Computed values

Calculations on NH adsorbed on the Ru(10-15) surface with rev-vdW-DF2 (remark: this method missed its lab check) yield a ΔEf [NH3(g)/H2(g) reference] of -0.70 eV.
With rev-vdW-DF2, we obtain for OH on O-precovered Ir(111) (5.8 O/nm²) (surface cell area 1.03 nm²) (remark: this method missed its lab check on clean surfaces) a ΔEf [H2O(g)/H2(g) reference] of 0.18 eV and a change in adsorption energy relative to the clean surface (positive = weaker binding) of -0.02 eV.
With optB88-vdW//rev-vdW-DF2, we obtain for AlCl2 adsorbed on the Rh(111) surface (remark: the same calculation in rev-vdW-DF2 missed its lab check; some starts fell apart, so it may be short-lived) a formation energy E_f with respect to solid aluminum and gaseous HCl and H2 of -4.27 eV.
With r2SCAN+rVV10//rev-vdW-DF2, we obtain for CH3N(C)CH3 adsorbed on the Co(0001) surface (remark: the same calculation in rev-vdW-DF2 missed its lab check) a ΔE_form with CH4, NH3 and H2 gases as the energy reference of 3.01 eV.